Calculated properties

Crystal & Symmetry & System & Functional & Formation energy per atom [eV per atom] \\
\hline
BaSi6N8 & Imm2, orthorhombic & - & r2SCAN meta-GGA & -1.32 \\
Sr2Ag12Al5 & R-3m & - & r2SCAN meta-GGA & -0.18 \\
Sc2AlB6 & Pbam, orthorhombic & - & r2SCAN meta-GGA & -0.69 \\
Cu2Mn3TiS8 & R-3m & - & r2SCAN meta-GGA & -0.93 \\
Sc3GaO6 & R-3, rhombohedral & without spin polarization & r2SCAN meta-GGA & -3.40 \\
Bi4Al2S9 & P-3c1, trigonal & - & HSE06+D3 & -0.60 \\
ZrGe2O6 & P-31m, trigonal & - & r2SCAN meta-GGA & -2.44 \\
LiSmTe2 & R-3m, rhombohedral & - & r²SCAN+rVV10 & -1.53 \\
Ca2Pd6As5 & I4/mmm, tetragonal & - & r2SCAN meta-GGA & -0.70 \\
Na2Ga7Ge & P-4m2, tetragonal & - & r2SCAN meta-GGA & -0.15 \\
CeOs2Si2 & I4/mmm, tetragonal & - & DFT (PBEsol) & -0.70 \\
BaRhBi & C2/m, monoclinic & - & r2SCAN meta-GGA & -0.69 \\
o-zirconium(IV) nitride & - & - & HSE06 hybrid DFT & -1.69 \\
AgZn2GaS4 & I-42m, tetragonal & - & r2SCAN meta-GGA & -0.80 \\
NbPt6Ga & P4/mmm, tetragonal & - & r2SCAN meta-GGA & -0.61 \\
Sc12Co6Al & Im-3, cubic & - & r2SCAN meta-GGA & -0.19 \\